{"compound": "ScGa2AlN4", "space_group": "Pm, No. 6", "system": "+2.25% shear strain between [100] and [010]", "method": "r²SCAN", "total energy per atom referenced to zero strain [meV per atom]": 1.546, "shear stress [GPa]": 1.825}
{"compound": "ordered Hg0.4Mg0.6Se", "space_group": "R3m, No. 160", "method": "PBEsol+D3", "hole effective mass (harmonic mean over directions) [m₀]": 0.150}
{"compound": "Mn2CoCd", "space_group": "F-43m", "method": "RPA@PBEsol", "remark": "not the ground state; doubtful: it includes the strain energy of another functional's geometry", "E_form [eV atom⁻¹]": 0.27}
{"compound": "Re3Co", "space_group": "P6_3/mmc, No. 194", "method": "r²SCAN", "density ρ [g/cm3]": 18.98, "avg. NN distance r_NN [Å]": 2.659, "lattice parameter a [Å]": 5.375, "unit-cell edge length c [Å]": 4.319, "mean Re-site bond distance (CN = 12) [Å]": 2.673}
{"compound": "HfZrPd6", "space_group": "P4/mmm", "method": "r²SCAN", "remark": "doubtful: the average over energy may be far from the value at the Fermi level itself, and can even change the other way", "electronic DOS in a window of about ±0.4 eV centered on the Fermi energy [states/eV per atom]": 0.577}
{"compound": "SnMoS4", "system": "nanosheet, +1.6% biaxial strain in its plane", "method": "GGA-PBEsol", "total energy per atom referenced to zero strain [meV per atom]": 3.682, "average in-plane stress σ_2D (+ tensile, − compressive) [N/m]": 1.222}
{"compound": "VPbO2", "space_group": "R-3m, No. 166", "method": "r²SCAN", "E_form [eV atom⁻¹]": -1.84}
{"compound": "La4GeAsTe2", "space_group": "P2/m, No. 10", "method": "HSE06", "electronic DOS in a window of about ±0.2 eV centered on the Fermi energy [states/eV per atom]": 0.282, "Hill shear modulus [GPa]": 36.13, "modulus of elasticity (Hill average) [GPa]": 90.41, "Poisson's ratio (Voigt–Reuss–Hill average)": 0.251, "polycrystalline longitudinal elastic wave velocity v_l [km s⁻¹]": 4.184, "transverse elastic wave velocity in the polycrystal [km s⁻¹]": 2.412}
{"compound": "C16Co2F24Se8", "space_group": "P-1, No. 2", "method": "r2SCAN0", "largest local magnetic moment (spin contribution) [μB]": 1.831}
{"compound": "Mo4GaTe4Se4", "space_group": "F-43m", "system": "-0.75% biaxial strain in the (001) plane", "method": "TM", "remark": "doubtful: the smearing may have much effect on the result", "spin polarization around the Fermi energy [%]": -12.03, "largest local magnetic moment (spin contribution) [μB]": 0.190}
{"compound": "SrIn", "space_group": "P6_3/mmc, No. 194", "method": "HSE12s", "Hill shear modulus [GPa]": 13.42, "modulus of elasticity (Hill average) [GPa]": 33.23, "E − E(R-3m) [meV per atom]": 36.17, "Poisson's ratio (Voigt–Reuss–Hill average)": 0.238, "polycrystalline longitudinal elastic wave velocity v_l [km s⁻¹]": 3.130, "transverse elastic wave velocity in the polycrystal [km s⁻¹]": 1.835}
{"compound": "CH8N4O4Se", "space_group": "P-1", "system": "on the lattice of CH8N4O4S", "method": "HSE06+D3(BJ)", "calculated lowest direct band-gap energy E_dir [eV]": 6.164}